{"compound": "Al-Cu compound AlCu", "space_group": "R-3m, No. 166", "system": "+2.4% uniaxial strain along [0001], other dimensions held", "method": "GGA-PBEsol", "calculated VBM–CBM gap [eV]": 0.00, "experiment": "unstrained AlCu (C2/m): band gap = 0 eV (metallic, no gap)"}